Calculated properties

C at the coincidence interface of Cu(111) with C-terminated 3C-SiC(-1-1-1), substituting for Cu 0.4 Å from the interface plane, one solute atom per 0.72 nm², matched at 13:9 surface cells, rotated by 13.9°, SiC strained by -1.4% and -1.4% | r²SCAN (remark: not checked against measurements; an idealized interface, with no sites tried inside the SiC; the solute relaxes over 1 Å off that site) | segregation energy from interstitial solution in bulk copper (negative when the solute is bound) -0.09 eV
O at the Σ5 (310)[001] symmetric tilt grain boundary in fcc Cu, most stable interstitial site, one solute atom per 0.81 nm² | r²SCAN (remark: this method missed its lab check) | segregation energy from interstitial solution in bulk copper (negative when the solute is bound) -1.06 eV
O at the coincidence interface of Cu(111) with bcc Ta(110), one solute atom per 0.78 nm², matched at 14:10 surface cells, rotated by 10.2°, Ta strained by 3.1% and -2.7% | r²SCAN (remark: not checked against measurements; an idealized interface, with no sites tried inside the Ta) | segregation energy at the most stable site, relative to an interstitial site in bulk Cu (negative = favorable segregation) -4.23 eV
B at the coincidence interface of Cu(111) with N-terminated TiN(111), one solute atom per 0.66 nm², matched at 4:3 surface cells, rotated by 30°, TiN strained by -2.4% and -2.4% | r²SCAN (remark: not checked against measurements; an idealized interface, with no sites tried inside the TiN) | segregation energy at the most stable site, relative to an interstitial site in bulk Cu (negative = favorable segregation) -1.48 eV
O at the Cu(111)/B1-TaN(111) CSL interface (Ta termination), one solute atom per 0.72 nm², matched at 13:9 surface cells, rotated by 13.9°, TaN strained by -2.3% and -2.3% | GGA-PBEsol (remark: not checked against measurements; an idealized interface, with no sites tried inside the TaN; the partner has distorted) | segregation energy at the most stable site, relative to an interstitial site in bulk Cu (negative = favorable segregation) -2.92 eV
H at the coincidence interface of Cu(111) with Al-terminated wurtzite AlN(0001), one solute atom per 0.72 nm², matched at 13:9 surface cells, rotated by 13.9°, AlN strained by -2.2% and -2.2% | GGA-PBEsol (remark: not checked against measurements; an idealized interface, with no sites tried inside the AlN) | segregation energy at the most stable site, relative to an interstitial site in bulk Cu (negative = favorable segregation) -0.27 eV
N at the Cu(111)/bilayer graphene coincidence interface, one solute atom per 0.66 nm², matched at 12:13 surface cells, rotated by 16.1°, graphene strained by -1.5% and -1.5% | rev-vdW-DF2 (remark: not checked against measurements; an idealized interface, with no sites tried inside the graphene) | segregation energy at the most stable site, relative to an interstitial site in bulk Cu (negative = favorable segregation) -0.48 eV
O at the coincidence interface of Cu(111) with O-terminated α-quartz SiO2(0001), most stable interstitial site, one solute atom per 0.66 nm², matched at 4:1 surface cells, rotated by 0°, SiO2 strained by 2.8% and 2.8% | r²SCAN (remark: not checked against measurements; an idealized interface, with no sites tried inside the SiO2) | segregation energy from interstitial solution in bulk copper (negative when the solute is bound) -1.20 eV